Calculated properties

Formula, Symmetry, Case, Functional, Remark, Result, measured
BiInSe₃, -, two-dimensional crystal, HSE06@PBE, -, calculated widest gap near the Fermi level 1.708 eV; calculated gap between filled and empty levels 1.708 eV, -
SnGeSi₁₀, Cm, "neutral Si vacancy (site 1 of 10), 36-atom host supercell, chemical potentials taken from the elemental phases", WC, doubtful: it includes the strain energy of another functional's geometry, defect formation energy 2.27 eV, -
ordered In₀.₅Ga₀.₅S₀.₇₅Se₀.₂₅, P3m1, "Br atom occupying a S lattice site (site 3 of 3), 1-in-12 replacement", PBE+D3(BJ), -, lattice constant a 3.781 Å; lattice constant c 16.09 Å; mean distance from the doped site to its 3 nearest neighbours 2.784 Å; change in volume per atom 0.956 %, -
(101) L10 FePt surface, -, film thickness 4.4 Å, PBEsol, -, mean distance to the nearest neighbour 2.555 Å; distance between the film's outermost nuclei 2.422 Å; shortest distance between two atoms 2.555 Å, -
(112̄0) wurtzite BN surface, -, film thickness 7.6 Å, PBEsol, -, electron affinity 2.77 eV, "BN (cubic, F-43m): electron affinity = -0.3 eV"
brizziite (NaSbO₃), -, -, AM05, doubtful: it includes the strain energy of another functional's geometry, energy of formation -1.57 eV/atom, -
FePtSb, P6̄2m, -, LDA, -, net moment 0.85 μB/atom, -
MgTiAgTl, F-43m, -, r2SCAN, -, density of states at the Fermi level 0.653 states/eV per atom, -
Hg₂Mg₃ZnSe₆, P1, -, HSE06@PBE, -, calculated band gap 1.87 eV, -
zinc-blende AlAs, F-43m, "(110) surface, 10.0 Å film", PBEsol, -, calculated band gap 0.69 eV, "bulk AlAs (zincblende, F-43m): band gap = 2.13 eV (300 K, indirect)"
(110) MgWO₄ surface, I4₁/amd, film thickness 4.8 Å, SCAN, -, ionization energy 7.74 eV, -
GaGe₂SbTe₅, P3m1, "neutral Sb-on-Ge antisite (site 1 of 2), 36-atom host supercell, chemical potentials taken from the elemental phases", rVV10, -, defect formation energy -0.08 eV, -
NbWS2Se2, P3m1, -, optB88-vdW, -, density of states within about 0.4 eV of the Fermi level 0.391 states/eV per atom, -
(112̄0) Ga₃As₂Sb surface, P3m1, film thickness 6.2 Å, PBEsol, -, mean distance to the nearest neighbour 2.490 Å; distance between the film's outermost nuclei 4.918 Å; shortest distance between two atoms 2.442 Å, -
ordered Si₀.₇₅Ge₀.₂₅O₂, C2, "neutral Si vacancy (site 1 of 2), supercell size: 24 atoms", r2SCAN, doubtful, largest shift of a host atom 0.927 Å, -
ZrWN₂, P6̄m2, "neutral N vacancy (next to 3 W and 2 Zr), 32-atom host supercell, chemical potentials taken from the elemental phases", PBE, doubtful: it includes the strain energy of another functional's geometry, defect formation energy 1.36 eV, -